{"formula": "bare Ru(0001)", "case": "(cyclopentadienyl)tris(dimethylamido)hafnium adsorbed on a full inhibitor layer of pivalic acid (bound by tBuCOOH → C5H9O2* + ½ H2; 3.8 per nm²), less one molecule per cell,, 1.57 nm² cell", "xc": "r2SCAN+rVV10", "shortest H···H distance between the molecule and an inhibitor [Å]": 2.21, "Hf height of the precursor above the pristine layer's top heavy atom [Å]": 2.8, "Q_Bader(adsorbate) [e]": 0.00}
{"formula": "bare (110)-oriented molybdenum surface", "case": "surface Mo atom (bonded to 10 Mo, and to Mo of the adsorbate; level with the adsorbate-free surface's top heavy atom) beside reacted Mo(NtBu)2(NMe2)2 (split into C10H24MoN3 (on Mo) and C2H6N (on Mo)), θ = 0.65 nm⁻²", "xc": "PBEsol ΔSCF on r2SCAN+rVV10 geometries", "remark": "its lab check passed, but had no case like this; other products may be lower", "Fermi-referenced Mo 3d5/2 XPS binding energy calibrated to a single measured peak [eV]": 227.70, "Mo 3d5/2 chemical shift referenced to the substrate's own Mo 3d5/2 line [eV]": -0.20}
{"formula": "gallium monoarsenide", "case": "Cᵢ, charge +1, spin 1/2, about C2v symmetry, nucleus: Ga with 4 As at 2.43 to 2.46 Å, 3.47 Å from the atom with the most spin, mean of 4 alike", "xc": "PBEsol on HSE06 geometries", "Voronoi spin population of the atom [electrons]": 0.031}
{"formula": "scission of the Si-N bond of Si(NH₂)₂F-NHSiH₃ (a Si3N4 model cluster) by HF₂⁻ in aqueous solution", "case": "2 additional explicit water molecules, 1 M etchant, associative mechanism", "xc": "PBE0-D3(BJ)/SMD//B3LYP-D4", "remark": "this method missed its lab check", "ΔG(separated reactants → reactant complex) at 25 °C [kJ/mol]": 18.0, "ΔG_TS1 relative to the sum of the isolated reactants (Si–F bond making, T = 25 °C) [kJ/mol]": 47.3, "relative Gibbs energy of intermediate 1 (adduct, 25 °C, separated reactants = 0) [kJ/mol]": 9.7, "TS2 free energy vs. free reactants (2 H transfers, 25 °C) [kJ/mol]": 9.3, "G(INT2, adduct) − G(separated reactants) at 25 °C [kJ/mol]": -27.0, "G_rel of the 3rd TS (Si-F bond-forming step, T = 25 °C, zero at separated reactants) [kJ/mol]": 37.1}